DFT results

formula  space group  theory  volume per atom [Å3/atom]
ZnGa2S4  P-3m1  HSE06+D3  19.7